[r²SCAN] Al-substituting P at the [001] symmetric tilt Σ5 (310) grain boundary in CsCl-type RhAl, 0.84 nm² per solute atom (remark: not checked against measurements; the solute relaxes over 1 Å off that site): solute segregation energy to the energetically preferred site from a substitutional site in bulk RhAl (negative if bound) = -1.66 eV